Formula & System & Theory & Remark & Hf 4f7/2 photoelectron peak position on a vacuum-referenced binding-energy scale calibrated with one experimental line [eV] \\
\hline
a-HfO$_2$ with F coverage of 6.7 nm⁻² & surface Hf atom (bonded to 3 O and 4 F; 2.7 Å below the surface's top heavy atom) & PBEsol ΔSCF on r2SCAN+rVV10 geometries & its lab check passed, but had no case like this; one small patch, and a learned potential made the glass; the surface is metastable, as it has a lower form; its calibration, in a metal, may not carry over; less sure for a transition metal in a compound & 22.48 \\